formula  space group  system  method  remark  result  measured
HfZr3O8  Amm2  -3% biaxial (001) strain at constant perpendicular cell length  vdW-DF-cx  doubtful  hole conductivity effective mass (directional harmonic mean) 1.181 m_0  -
Ge2SeTe  -  two-dimensional structure  GLLB-SC  -  hole conductivity effective mass (directional harmonic mean) 0.172 m_0  -
CaIn2Se4  Aem2  -  r2SCAN  doubtful  hole conductivity effective mass (directional harmonic mean) 1.009 m_0  -
Pb2LaNbO6  Fm-3m  -  optB88-vdW  -  hole conductivity effective mass (directional harmonic mean) 0.562 m_0  -
BaSi2O5  C2/m  -  PBE  -  hole conductivity effective mass (directional harmonic mean) 2.347 m_0  -
GeSc2Se2Te2  I-4m2  -  PBE  -  hole conductivity effective mass (directional harmonic mean) 0.262 m_0  -
Sr2GaSbO6  P4/mmm  -  PBE  doubtful  hole conductivity effective mass (directional harmonic mean) 1.398 m_0  -
La3ScO6  Cm  -  r2SCAN  doubtful  hole conductivity effective mass (directional harmonic mean) 2.083 m_0  -
Mo2SSe2Te  P21/m  +2.4% biaxial strain in the (001) plane, other dimensions held  LAK  -  hole conductivity effective mass (directional harmonic mean) 0.955 m_0  -
InGaO3  Cm  -  PBE  doubtful  hole conductivity effective mass (directional harmonic mean) 2.574 m_0  -
Hf3S4Se2  -  two-dimensional structure, strained +1.5% along both in-plane axes  GLLB-SC  -  hole conductivity effective mass (directional harmonic mean) 0.276 m_0  -
BaHfO2S  P4/mmm  -  r2SCAN  doubtful  hole conductivity effective mass (directional harmonic mean) 1.664 m_0  -
Lu4AlNbO10  Cc  -  r²SCAN+D3(BJ)  -  hole conductivity effective mass (directional harmonic mean) 4.390 m_0  -
LiAgTaNbO6  C2  -  optB88-vdW  -  hole conductivity effective mass (directional harmonic mean) 2.321 m_0  -
GeSi3O8  C2/m  +1.6% biaxial strain parallel to (001)  PBEsol  -  hole conductivity effective mass (directional harmonic mean) 1.289 m_0; average of the two in-plane principal stresses (tension taken as positive) 8.210 GPa  -
ScInN2  R-3m  -  LDA  -  hole conductivity effective mass (directional harmonic mean) 0.398 m_0  -
zinc(II) fluoride  Pbcn  -  GLLB-SC  doubtful  hole conductivity effective mass (directional harmonic mean) 5.572 m_0  -
Mg7ZnO8  P2/m  -  PBEsol  -  hole conductivity effective mass (directional harmonic mean) 2.307 m_0  -
Ba2ZrPbO6  P4/mmm  -  PBE  doubtful  hole conductivity effective mass (directional harmonic mean) 1.565 m_0  -
NaLiTaNbS6  R3  -  PBEsol  -  hole conductivity effective mass (directional harmonic mean) 1.020 m_0  -
BiAl3O6  R3  -  LDA  -  hole conductivity effective mass (directional harmonic mean) 1.643 m_0  -
3C-SiC  F-43m  +1.5% uniaxial strain along [110]  PW91  -  hole conductivity effective mass (directional harmonic mean) 0.499 m_0  unstrained SiC (3C, F-43m): hole mass 0.45 m_e
CuPt-ordered Ga2PAs  R3m  -  GLLB-SC  -  hole conductivity effective mass (directional harmonic mean) 0.154 m_0  -
hafnium titanate  P4/mmm  -  GLLB-SC  doubtful  hole conductivity effective mass (directional harmonic mean) 0.760 m_0  -